Computed values

a free-standing (101) film of 4 cation layers cut from polar orthorhombic (Pca21) Hf0.5Zr0.5O2, polar axis c, Hf and Zr in alternate planes, 1×2 cell, with 1 × (O²⁻ added on the positive face and O²⁻ taken off on the negative face) per 74 Å² cell / r²SCAN+rVV10 (remark: not checked against measurements; it may have no barrier to the lower form; only metastable) / average bond distance in metal layer 1 counting from the positively polarised surface 2.083 angstrom / average bond distance in metal layer 2 counting from the positively polarised surface 2.135 angstrom / average bond distance in metal layer 3 counting from the positively polarised surface 2.128 angstrom / average bond distance in metal layer 4 counting from the positively polarised surface 2.060 angstrom
interstitial O at the asymmetric 31° grain boundary (-5 -3 4)/(-3 2 1) in θ-CuAl2, site ranked 80 of 88 from the most stable by a learned potential, 0.91 solute atoms per nm² / PBEsol + Landauer transport (remark: the same calculation in r2SCAN missed its lab check on pure metals' clean boundaries) / increase in resistance-area product over the clean boundary 0.068 fΩ m² / specific resistance 1.00 fΩ m² / mean electron reflection probability for incidence from the (-5 -3 4) grain 50.3 % / mean electron reflection probability for incidence from the (-3 2 1) grain 48.7 % / Landauer G/A 0.4948 ×10¹⁵ S/m²
initially bare GaAs(110), after adsorbing 0.7 HF per nm², reaction HF(g) → HF(surface, split or whole), 1.35 nm² cell / HSE06//r²SCAN+rVV10 (remark: r2SCAN+rVV10 missed its lab check on metals) / integral reaction energy at this coverage, averaged from zero coverage -0.70 eV
TeOF2(OH)3⁻ (aq), oct., spin mult. 1 / ωB97M-V/SMD//B3LYP-D4 with no outer waters / highest occupied MO energy -10.774 eV / energy of the lowest unoccupied molecular orbital (which may be diffuse) -0.360 eV / Gibbs energy of solvation in a continuum solvent -297.3 kJ/mol / dipole moment in the center-of-mass frame 9.20 D
SiMeCl3 adsorbed on bare Si(100), with buckled dimers (p(2×2)), intact molecule, surface coverage 0.85 nm^-2 / rev-vdW-DF2//r²SCAN+rVV10 (remark: the same calculation in r2SCAN+rVV10 missed its lab check; at best metastable, as a reacted form is lower in r2SCAN+rVV10) / adsorption energy, negative when adsorption is favourable -0.49 eV
RhCp(C2H4)2/SiH3Cl thermal ALD process for RhSi on Si-terminated RhSi(011) (MnP type, b < a < c setting), doses: 10 Pa for 2 s then 100 Pa for 10 s, with 5 s purges / a mean-field microkinetic model on optB88-vdW//rev-vdW-DF2 (worse than guessing on published processes) (remark: this model missed its lab check; the model has no sink for the precursor's carbon, so any that stays limits growth; no sign that the precursor is stable; some by-products' volatility is assumed) / upper bound of the ALD temperature window, 50–400 °C scan 400 °C
low quartz (silicon(IV) oxide), C_O–Sn_Si, charge +1, spin 1/2, about C1 symmetry, nucleus: O with 1 C at 1.36 Å and 1 Si at 1.68 Å, 1.36 Å from the atom with the most spin / HSE (remark: this charge is never the stable one) / ¹⁷O HFC principal value A_ii (lowest in magnitude) 9.11 MHz / intermediate-magnitude principal value of the ¹⁷O hyperfine tensor 11.0 MHz / ¹⁷O HFC principal value A_ii (greatest in magnitude) -46.4 MHz / core-polarization contribution to the ¹⁷O isotropic hyperfine coupling constant 13.7 MHz
[MoO3F2(H2O)]²⁻ + HF ⇌ [MoO2F3(OH)]²⁻ + H2O in water / DLPNO-CCSD(T)/CBS//B3LYP-D4 plus ωB97M-V/SMD solvation with no outer waters (remark: not checked against measurements, and ωB97M-V/SMD's mean absolute error on binding constants is 8.1 log units) / decadic logarithm of K_eq at 25 °C 6.5